Calculated properties

Sn(OH)4(g) dissociating to Sn(OH)3(g) and OH(g) by CCSD(T)//ωB97X-D3(BJ) (remark: not checked against measurements) => bond dissociation energy at 0 K 3.89 eV
gaseous SiFBr, name: bromofluorosilylene by ωB97M-V//ωB97X-D3(BJ) => first vertical ionization energy 10.21 eV, IE_ad 9.88 eV
P at the Σ5 (001) twist grain boundary in fcc Ir, one solute atom per 0.74 nm² by r²SCAN (remark: this method missed its lab check) => E_seg,min (from a bulk Ir substitutional site, negative if bound) -1.62 eV
hydroxylated rutile SnO2(110), with 4.7 terminal OH and 4.7 bridging OH per nm², after replacing 7.0 OH per nm² by F, reaction OH(surface) + HF(g) → F(surface) + H2O(g), 1.29 nm² cell by r2SCAN+rVV10 (remark: not checked against measurements; sensitive to the slab's thickness) => average ΔE of reaction over the coverage range from zero to the present coverage -0.09 eV, mean reaction energy between 4.7 nm⁻² and this coverage 0.19 eV
an isolated pair of neutral Nb and W atoms, lowest electronic state found, head-on collision, by centre-of-mass energy by scalar-relativistic r2SCAN (remark: not checked against measurements; lacks spin-orbit coupling, which matters here) => r_min at 1 eV 1.676 Å, r_min at 3 eV 1.624 Å, r_min at 10 eV 1.514 Å, r_min at 30 eV 1.361 Å, r_min at 100 eV 1.147 Å
Pca2₁ ZrO2 with 6.25% Y on cation sites, compensated by vacancies on 1.56% of O sites, (111) film at -2% biaxial strain, one quasi-random Zr30Y2O63 cell by r2SCAN+rVV10 => effective coordination number of yttrium 6.4, mean interatomic distance from Y to its bonded neighbors 2.245 Å, effective coordination number of zirconium 6.7, mean interatomic distance from Zr to its bonded neighbors 2.130 Å, effective coordination number of oxygen 3.4, mean interatomic distance from O to its bonded neighbors 2.134 Å
α-cristobalite SiO2(101) with 4.9 single silanols per nm², Si atom (in C4H12N2Si; bonded to 2 N, and to O of the surface) of the adsorbed product of the step O-SiH(NMe2)2* + H → O-Si(NMe2)2* + H2 (earlier: SiH(NMe2)3 binds at O-H and loses NMe2 as HNMe2), coverage 0.61 per nm² by r2SCAN ΔSCF on r2SCAN+rVV10 geometries (remark: not checked against measurements; the product may have lower forms) => core-level Si 2p3/2 binding-energy shift (relative to Si bonded to H and 3 N in gaseous SiH(NMe2)3) 0.77 eV, initial-state part of the Si 2p3/2 shift (relative to Si bonded to H and 3 N in gaseous SiH(NMe2)3) 1.60 eV, final-state (screening) part of the Si 2p3/2 shift (relative to Si bonded to H and 3 N in gaseous SiH(NMe2)3) -0.83 eV
indium gallium zinc oxide (InGaZnO4) [P2/m, #10], Hf on the In site complexed with Li on the Zn site, with its cations ordered, in its lowest form at each charge by HSEsol (remark: not checked against measurements) => Ω_rel at q = 0 -3.8 Å3, strain derivative of the formation energy in charge state 0 under tensile biaxial strain in the (001) plane 5 meV/%, slope of defect formation energy vs. axial tensile strain, uniaxial stress in the [100] direction, q = 0 -12 meV/%
gas-phase ion-pair formation e⁻ + Re(O)Me → ReMe⁺ + O⁻ + e⁻ by B2GP-PLYP-D3(BJ)//ωB97X-D3(BJ) (remark: not checked against measurements; includes a large, rough spin-orbit shift) => thermochemical onset at 0 K 12.43 eV
formation of CH3* and SiBr2* from SiBr2CH3* on (021)-oriented C49-TiSi2 with silicon termination (axis convention a < c < b) by r2SCAN+rVV10//rev-vdW-DF2 (remark: the same calculation in rev-vdW-DF2 missed its lab check; a lower path, on which other bonds change too, may exist) => activation energy from the adsorbed reactant 1.61 eV
gas-phase ion-pair formation e⁻ + RhCp(CO)(N2) → Rh(CO)(N2)⁺ + Cp⁻ + e⁻ by PBE0-D3(BJ)//ωB97X-D3(BJ) (remark: not checked against measurements) => thermochemical onset at 0 K 9.13 eV
dissociative electron attachment to gas-phase Rh(SiH3)(CO) forming SiH3⁻ and Rh(CO) by ωB97M-V//ωB97X-D3(BJ) (remark: not checked against measurements; unsure, as CCSD(T) disagrees) => thermochemical onset at 0 K 1.25 eV
scission of SiCl2N(CH3)2* into SiClN(CH3)2* and Cl* on Si-terminated MnP-type RhSi(011) (cell axes ordered b < a < c) by RPBE//rev-vdW-DF2 (remark: not checked against measurements) => ΔE_rxn (species adsorbed separately) -0.54 eV
shorted MIM capacitor with a wurtzite AlN(0001) dielectric and Al(001) electrodes, 8 cation planes thick, fcc Al strained to fit the film, abrupt single-domain model, planes counted from the interface that the polarization points away from by r2SCAN+rVV10 (remark: not checked against measurements; an electrode reconstructed) => layer-projected DOS at the Fermi energy, cation layer 7 0.0018 per eV per cation, layer-projected DOS at the Fermi energy, cation layer 8 0.019 per eV per cation
H-terminated 4H-SiC(0001), neutral Ge atom on Si's site, 0.98 nm² cell by RPBE//r2SCAN+rVV10 (remark: r2SCAN+rVV10 missed its lab check) => segregation energy from the fifth atomic layer to the top atomic layer (negative if favourable) -0.20 eV, segregation energy E_seg in the third atomic layer relative to the fifth (negative if favourable) 0.01 eV
gaseous Ga(C5Me5), name: (pentamethylcyclopentadienyl)gallium by ωB97X-D3(BJ) => charge on the Ga atom from Hirshfeld population analysis (HPA) 0.10 e, Hirshfeld charge on the pentamethylcyclopentadienyl ligand -0.10 e